Calculated properties

GeO₂(110) (rutile, fluorinated, terminal F: 5.6 nm⁻², bridging F: 5.6 nm⁻²), etch step *GeF + *O + HF(g) + H2O(g) → *GeF-F + *O-H + H2O(g) (HF splitting its H-F bond over GeF and O, with H2O as the proton's relay), 1.07 nm² supercell | rev-vdW-DF2//r²SCAN+rVV10 (remark: not checked against measurements; sensitive to the slab's thickness) | co-adsorption energy of both molecules before reaction (negative if bound): -0.79 eV
shorted ZrO₂-based FeCAP (Pca21 phase, (111) orientation) with CoSi₂(111) electrodes terminated by silicon, 6 cation layers thick, fluorite-type CoSi₂ strained to match the film, abrupt interfaces, single domain, polarization relative to cubic fluorite | r²SCAN+rVV10 (remark: not checked against measurements) | polarisation along the film normal at mid-thickness as a proportion of its bulk value: 106 %
bare C54-TiSi2(001), Si atom (in Cl2HSi; bonded to H and 2 Cl, and to Si of the surface) of reacted SiHCl3 (split into Cl2HSi (on Si and Ti) and Cl (on Ti)), coverage 0.64 per nm² | RPBE ΔSCF on r²SCAN+rVV10 geometries (remark: its lab check passed, but had no case like this; the thin slab distorts; the surface is metastable, as it has a lower form; other products may be lower) | binding energy Eb of the silicon 2p3/2 level with respect to the Fermi energy after calibration to one experimental line: 101.58 eV | silicon 2p3/2 core-electron binding energy shift (ΔCEBE) from the same level in the substrate: 2.50 eV
the reaction Al(CH3CH(CH2)CH3)(dmap)* → Al(dmap)* + CH3CH(CH2)CH3* on Al/Ni-terminated NiAl(110), dmap: 1-dimethylamino-2-propoxide | optB88-vdW//rev-vdW-DF2 (remark: this method puts whole depositions too far uphill) | reaction energy for separately adsorbed reactants and products: 1.00 eV
single Ru interstitial in borosilicate glass containing four B per 15 Si atoms, most stable site in each amorphous cell, cell-averaged | r²SCAN (remark: not checked against measurements; the glass is a bond-switching model; inside a band) | transition level ε(3+/2+) measured from the VBM: -1.00 eV
splitting of SiI₂CH₃* into CH₃* and SiI₂* on the tetragonal MoSi₂(112) surface with silicon as the outermost layer | RPBE//rev-vdW-DF2 (remark: only an estimate, as no saddle converged) | intrinsic activation energy of the surface step, from the adsorbed reactant: 1.30 eV
gas-phase reaction SiF(CH3)3 → SiF(CH3)2 + CH3 | PBE0-D3(BJ) (remark: not checked against measurements) | ΔrH(298 K): 384.0 kJ/mol | ΔrS(298 K, 1 bar): 172 J/(mol K)
hydroxylated monoclinic HfO₂(1̄11) surface (2.3 terminal OH/nm², 2.3 bridging OH/nm²), surface O atom (bonded to 3 Hf, and to Hf of the adsorbate; 1.3 Å below the adsorbate-free surface's top heavy atom) beside the adsorbed product of the step O-H* + Hf(OMe)4 → O-Hf(OMe)3* + MeOH, surface coverage 0.76 nm⁻² | HSE06 ΔSCF on r²SCAN+rVV10 geometries (remark: its lab check passed, but had no case like this; the product may have lower forms) | O 1s BE (vs. E_vac of the adsorbate-free surface, one-point calibration to experiment): 535.33 eV | oxygen 1s core-electron binding energy shift (ΔCEBE) from the same level in the substrate: 0.14 eV
gaseous MoH2Cl2, name: dichlorodihydridomolybdenum | ωB97X-D3(BJ) | centre-to-ligand Mo–H distance: 1.671 angstrom | centre-to-ligand Mo–Cl distance: 2.225 angstrom | angle between two Mo–Cl bonds: 122 deg | angle Cl-Mo-H: 108 deg | angle between two Mo–H bonds: 101 deg
gas-phase reaction Ru(CO)4(thf) → Ru(CO)3(thf) + CO, thf: tetrahydrofuran | a collision-limit estimate on CCSD(T)//PBE0-D3(BJ) (remark: not checked against measurements) | log10 of the upper limit to the high-pressure-limit rate constant (s⁻¹) at 200 °C: 7.6 | log10 of the upper limit to the high-pressure-limit rate constant (s⁻¹) at 300 °C: 9.4 | log10 of the upper limit to the high-pressure-limit rate constant (s⁻¹) at 400 °C: 10.6
a-InGaZnO (In:Ga:Zn = 1:3:2), O atom (bonded to 2 Ga and 1 Zn; 2.87 Å from the defect) at an O vacancy holding two H (charge +2; as one H on metal and a hydroxyl; the missing O was bonded to 1 In, 1 Ga and 2 Zn; nearest metals Ga at 1.7 Å, Zn at 2.1 Å, Zn at 2.3 Å, In at 2.8 Å and Ga at 3.5 Å) | HSE06 on r²SCAN geometries (remark: such values missed their lab check; a learned potential made the glass) | ¹⁷O quadrupole coupling constant (C_Q): 4.27 MHz
wurtzite aluminum nitride (P6₃mc, #186), Taᵢ defect, q = +5, without phonon-carrier scattering, orientational average | r²SCAN + T-matrix and Boltzmann transport (remark: this method missed its lab check on dopants that give free carriers; the defect's scattering is probably a little low) | concentration of defects at which the phonon thermal conductivity at 300 K falls by 10%: 1.3e+18 per cm³ | concentration of defects at which the phonon thermal conductivity at 300 K falls by 50%: 1.8e+19 per cm³
NaTaO₃ with the perovskite structure, (001) film at -3% biaxial strain, space group Pna21, pseudocubic axes a ≤ b | GGA-PBEsol (remark: not checked against measurements) | polar displacement parallel to a averaged over tantalum sites: 0.000 angstrom | average polar shift of Ta in the b direction: 0.000 angstrom | average Ta polar off-centering along c: 0.083 angstrom
gas-phase abstraction MoH2Cp2 + OH → MoHCp2 + H2O | ωB97M-V//ωB97X-D3(BJ) (remark: this method missed its lab check on activation energies) | ΔH‡(298 K) relative to separated reactants on the doublet surface: -25.4 kJ/mol
amorphous SiO₂ with 4.1×10¹⁴ OH/cm², H2 adsorbed on a full inhibitor layer of benzotriazole (bound by benzotriazole + OH* → C6H4N3* + H2O; 2.1 per nm²), surface cell area 1.45 nm² | transition-state theory on r²SCAN+rVV10 (remark: this method missed its lab check on layers' densities and losses; one patch of a glass that a learned potential made; the slab has a lower form) | log10 of the frequency factor for molecular desorption in s⁻¹ at 250 °C: 12.1 | log10 of the rate constant for non-dissociative desorption in s⁻¹ at 150 °C: 12.4 | log10 of the rate constant for non-dissociative desorption in s⁻¹ at 250 °C: 12.3 | log10 of the rate constant for non-dissociative desorption in s⁻¹ at 350 °C: 12.3 | log10 of the rate constant for non-dissociative desorption in s⁻¹ at 450 °C: 12.2
the reaction AlH(Cp)* → AlH* + (Cp)* on Al/Ir-terminated IrAl(110) | RPBE//rev-vdW-DF2 (remark: only an estimate, as no saddle converged) | intrinsic activation energy of the surface step, from the adsorbed reactant: 0.74 eV
junction of one Al-terminated and one Al₂-terminated θ-CuAl₂(110) electrode separated by a layer of Si with an areal density of 8.2 atoms nm⁻², from bottom to top, no twist between close-packed directions | r²SCAN (remark: an idealized interface) | mean net atomic charge of interlayer Si (Bader analysis): -1.37 e | minimum Si-Al distance: 2.51 angstrom | minimum Si-Cu distance: 2.38 angstrom
Ge(110), with one H on each top Ge atom, etch step (*Ge)(*GeH)2GeF + H2O(g) → (*Ge)(*GeH)GeF(OH) + *GeH2 (H2O breaking the Ge-Ge chain bond), 1.36 nm² cell | transition-state theory on RPBE//r²SCAN+rVV10 (remark: r2SCAN+rVV10 missed its lab check on barriers) | log10 of the reaction rate per free site in s⁻¹ from the gas phase at 1 Torr and 25 °C: -33.7 | log10 of the reaction rate per free site in s⁻¹ from the gas phase at 1 Torr and 250 °C: -18.2 | log10 of the reaction rate per free site in s⁻¹ from the gas phase at 1 Torr and 600 °C: -9.8
Si(100)-(2×1) surface made up of H–Si–Si–OH dimers with all OH groups on one side of the row, band of the symmetric Si-O stretch of O bonded to two Si (mixed with the symmetric Si-C stretch of CH3 bonded to Si; motion of the slab's own bonds; one mode per cell) at the reacting site after the step O-H* + SiMe3(NMe2) → O-SiMe3* + HNMe2, 1.2 nm² surface cell | rev-vdW-DF2 (remark: not checked against measurements; the product may have lower forms) | surface-normal component of the infrared intensity per cell: 0.2 km/mol
the reaction Ti(N(CH3)2)(Cp)* → Ti(N(CH3)2)* + (Cp)* on Al-terminated Al3Ti(110) | optB88-vdW//rev-vdW-DF2 (remark: this method puts whole depositions too far uphill; the program warned about an electronic state) | reaction energy for separately adsorbed reactants and products: 1.54 eV
HfCp2Me2 adsorbed on bare α-MoO3(010), coverage 0.77 per nm², intact | r²SCAN+rVV10 (remark: not checked against measurements; partly dissociated, with a bond stretched by over 18%; the gap nearly closes, so it's sensitive to the cell and method; at best metastable, as a reacted form is lower in r2SCAN+rVV10) | electronic adsorption energy ΔE_ads, exothermic negative: -1.50 eV
CC(O)CHC(C)O(ads) → CHC(C)O(ads) + CCO(ads) on O-covered Rh(211), initial O coverage 5.6 atoms nm⁻², supercell area of 1.07 nm² | harmonic transition-state theory on RPBE//rev-vdW-DF2 (remark: the layer rearranges into a higher form than its reference, and a lower one may exist; the search may have missed a lower arrangement of the layer) | log10 of the forward rate coefficient in s⁻¹ at 200 °C: 5.5 | log10 of the forward rate coefficient in s⁻¹ at 300 °C: 6.9 | log10 of the forward rate coefficient in s⁻¹ at 400 °C: 7.9 | log10 kb (s⁻¹ per site, unit coverages) at 300 °C: 2.2
CH3N adsorbed on Si-terminated ZrSi2(021) (axes c < a < b) | optB88-vdW//rev-vdW-DF2 (remark: the same calculation in rev-vdW-DF2 missed its lab check) | E_form (ref. CH₄(g), NH₃(g), H₂(g)): -0.24 eV
half-Heusler MgCuSb, DFT-r2SCAN optimised crystal structure | r²SCAN+SOC | Sharvin conductance per unit area through the (001) plane: 0.110 ×10¹⁵ S/m² | Sharvin conductance per unit area through the (110) plane: 0.117 ×10¹⁵ S/m² | Sharvin conductance per unit area through the (111) plane: 0.120 ×10¹⁵ S/m²
a-InZnO (In:Zn = 1:1), Zn atom (bonded to 3 O; to 4 O without the defect; 2.22 Å from the defect) at an O vacancy (charge 0; the missing O was bonded to 2 In and 3 Zn; nearest metals Zn at 1.7 Å, In at 2.0 Å, Zn at 2.2 Å, Zn at 2.6 Å and In at 2.6 Å) | r²SCAN (remark: such values missed their lab check; a learned potential made the glass; the sign means little, as η is near 1) | ⁶⁷Zn quadrupole coupling constant (C_Q): 43.8 MHz | asymmetry parameter of the nuclear quadrupole interaction: 0.97
Ga-substituted polar orthorhombic Hf₀.₅Zr₀.₅O₂ with Ga on 6.25% of cation sites and 1.56% of the O sites vacant to compensate it, epitaxial constraint: polar phase (001), biaxial strain +1%, orientation of lowest energy for this phase, 1 SQS, Hf₁₅Zr₁₅Ga₂O₆₃ | HSE06 on r²SCAN+rVV10 geometries (remark: not checked against measurements) | calculated band gap (counting any defect levels): 5.10 eV
NH₂/NH-terminated amorphous Si₃N₄ (4.3 NH₂/nm², 4.3 NH/nm²), band of the scissor of NH2 bonded to Si (5 modes per cell), 1.2 nm² surface cell | r²SCAN+rVV10 (remark: not checked against measurements; one small patch, and a learned potential made the glass) | surface-normal component of the infrared intensity per cell: 130 km/mol
hydroxylated bixbyite In2O3(111), with 3.4 bridging OH per nm², band of the antisymmetric Mo-O stretch of O bonded to In and Mo (2 modes per cell) at the reacting site after the step O-H* + MoO2Cl2 → O-MoO2Cl* + HCl, 1.8 nm² cell | r²SCAN+rVV10 (remark: such values missed their lab check in r2SCAN+rVV10; the product may have lower forms) | min. harmonic freq. in the band: 894 1/cm | harmonic frequency ω of the band's highest-frequency mode: 907 1/cm | harmonic frequency (E ⊥ surface): 907 1/cm | infrared absorption wavenumber (harmonic approx., in-plane field): 900 1/cm
pristine Ru(0001), isopropoxodimethylaluminium adsorbed on a full inhibitor layer of acetic acid (bound by AcOH → C2H3O2* + ½ H2; 7.6 per nm²), less one molecule per cell,, surface cell area 1.57 nm² | transition-state theory on rev-vdW-DF2//r²SCAN+rVV10 (remark: not checked against measurements; the inhibitors move aside, over an unknown barrier; with estimated vibrations) | Ea(molecular desorption, 250 °C) in the Arrhenius rate law: 0.73 eV | log10 of the rate constant for non-dissociative desorption in s⁻¹ at 150 °C: 10.9 | log10 of the rate constant for non-dissociative desorption in s⁻¹ at 250 °C: 12.6
amorphous In-Ga-Zn oxide (In:Ga:Zn = 2:1:1), H atom (neighbours Zn at 1.72 Å (which has 4 O), Zn at 1.81 Å (5 O), In at 2.07 Å (5 O); nearest O at 2.43 and 2.49 Å) at interstitial H (charge -1; as H on metal; nearest metals Zn at 1.7 Å, Zn at 1.8 Å, In at 2.1 Å, In at 3.1 Å and In at 3.3 Å) | HSE06 on r²SCAN geometries (remark: such values missed their lab check, which had only other elements; a learned potential made the glass; usually not the lowest form at this charge) | ²H NMR quadrupolar coupling parameter C_Q: -0.043 MHz | asymmetry parameter of the nuclear quadrupole interaction: 0.19
nitrogen incorporated in place of oxygen in an amorphous oxide of In, Ga and Zn in the atomic ratio 1:2:1, on a fourfold-coordinated O site with Zn (1.93, 1.94, 2.01 Å) and Ga (2.02 Å) neighbors in the pristine host | DD-PBE0 (remark: a learned potential made the glass; not checked against measurements, and a related check on crystals missed; a single hole may be bound too weakly; one site in one model) | effective Hubbard correlation energy U of the defect: 0.16 eV
CH₃C* dissociation into CH₃* and C* on the Si-terminated NiSi₂(111) surface | rev-vdW-DF2 (remark: not checked against measurements) | reaction energy for separately adsorbed reactants and products: 0.42 eV